Simulation summary

When a neutral Pt-on-Co antisite (next to 2 Co, 8 Cu and 2 Pt) in Co2PtCu5 in Cmmm (32-atom cell) is calculated with GGA-PBEsol, the density of electronic states g(E) within roughly 0.4 eV on either side of the Fermi level is 0.881 states/eV per atom, the spin polarization ratio near the Fermi energy is -61.53 %, the net μ_spin per cell is 12.11 μB and the highest spin magnetic moment among all atomic sites is 1.664 μB.

We ran r²SCAN on Ni substituting for Co in VCo3 in Pm-3m (1 in 24) and found that its lattice parameter a is 3.477 angstrom, its mean dopant–neighbour distance over the 12 closest atoms is 2.467 angstrom and its volumetric strain based on volume per atom is 0.133 %.

When the neutral O interstitial (O_i) in Ta3WC3 in R3m (simulation box of 28 atoms) is calculated with GGA-PBEsol, the density of electronic states g(E) within roughly 0.4 eV on either side of the Fermi level is 0.373 states/eV per atom.

When the (11-20) KGeO6I surface in P312 (thickness t = 5.0 Å) is calculated with TM, the CBM depth below vacuum is 4.28 eV.

We ran r2SCAN+SOC on neutral In on the Se site (InSe) in Zr4InC2Se in P-6m2 (32-atom cell, μi = μi(pure element)) and found that its E_form is 4.04 eV.

When the (1 0 0) UPS surface in P4/nmm (thickness t = 9.3 Å) is calculated with r²SCAN, the density of electronic states g(E) within roughly 0.2 eV on either side of the Fermi level is 0.619 states/eV per atom, the spin polarization ratio near the Fermi energy is 67.38 % and the highest spin magnetic moment among all atomic sites is 2.458 μB.

When the (11-20) surface of TlCrVI6 in P312 (7.1 Å film) is calculated with GGA-PBEsol, the CBM depth below vacuum is 5.00 eV.

We ran HISS on a (11-20) film of Pt2ZnGe2 (ca. 9 Å thick, in the ordered crystal's own setting) and found that its work function Φ is 4.60 eV.

We ran GGA-PBEsol on a neutral W-on-Mo antisite in TaWMo2 in P4/mmm (32-atom cell) and found that its density of electronic states g(E) within roughly 0.4 eV on either side of the Fermi level is 0.469 states/eV per atom.

We ran LDA on Ta substituting for V in V2GaC in P63/mmc (25% Ta) and found that its density of electronic states g(E) within roughly 0.4 eV on either side of the Fermi level is 0.549 states/eV per atom.

When Zr6O3N in R3 is calculated with MS1 (remark: doubtful: it includes the strain energy of another functional's geometry), the formation energy per atom is -2.01 eV/atom.

When a N-on-O substitution (NO) (site 3 of 5) in Lu2TiSiO7 in Cm (1/21 substitution) is calculated with HLE17, the net μ_spin per cell is 1 μB and the highest spin magnetic moment among all atomic sites is 0.659 μB.

We ran HSE12s on neutral Se on the Pd site (SePd) in Pd2Se3 in R-3c (simulation box of 30 atoms) and found that its density of electronic states g(E) within roughly 0.4 eV on either side of the Fermi level is 0.413 states/eV per atom.

When a neutral Sn monovacancy (VSn) (site 1 of 3) in ordered Sn0.25Si0.75 in P3m1 (simulation box of 36 atoms) is calculated with GGA-PBEsol, the density of electronic states g(E) within roughly 0.4 eV on either side of the Fermi level is 0.213 states/eV per atom.

When the (11-20) Pt2PdGe4 surface in R-3m (thickness t = 9.9 Å) is calculated with r²SCAN, the E_surf is 0.99 J/m².

When the (0 0 1) Sr2PdIn2 surface in C2/m (thickness t = 11.0 Å) is calculated with r²SCAN, the E_surf is 0.66 J/m².

We ran r²SCAN on the (10-10) Sc3CuZn3Si2 surface in P-62m (thickness t = 11.1 Å) and found that its ⟨dNN⟩ is 2.568 angstrom, its slab thickness between the outermost nuclei is 10.01 angstrom and its smallest interatomic separation is 2.488 angstrom.

We ran GGA-PBEsol on copper zinc silicon selenide (Cu2ZnSiSe4) in P1 (remark: doubtful: the gap is so narrow that the bands may be inverted) and found that its harmonic mean of the directional hole effective masses is 0.199 m_0.

We ran r²SCAN on a neutral Mg monovacancy (VMg) (9-fold site) in SrMg5Zn2 in Immm (simulation box of 24 atoms) and found that its mean radial shift ⟨Δr⟩ of the defect's first neighbours (negative if inward) is -0.016 angstrom and its largest host-atom relaxation distance is 0.180 angstrom.

We ran PBEsol+DMFT on a C-on-N substitution (CN) in trimanganese dinitride (Mn3N2) in P4/mmm (1/16 substitution) and found that its largest lasting magnetic moment of any d shell in the paramagnetic regime is 4.173 μB and its largest equal-time local magnetic moment of any d shell is 4.282 μB.

We ran HSE on Ca3ZnAl3Ge2 in P-62m and found that its density of electronic states g(E) within roughly 0.4 eV on either side of the Fermi level is 0.262 states/eV per atom.

We ran HSE on the (10-10) SrThCl6 surface in R-3 (thickness t = 9.8 Å) and found that its ionisation energy is 7.63 eV.

When a F-on-O substitution (FO) in Ba2HfNbO6 in I4/mmm (1/18 substitution) is calculated with r²SCAN, the density of electronic states g(E) within roughly 0.4 eV on either side of the Fermi level is 0.306 states/eV per atom.

When the (11-20) TaSn2 surface in P6222 (thickness t = 11.6 Å) is calculated with GGA-PBEsol, the work function Φ is 4.23 eV.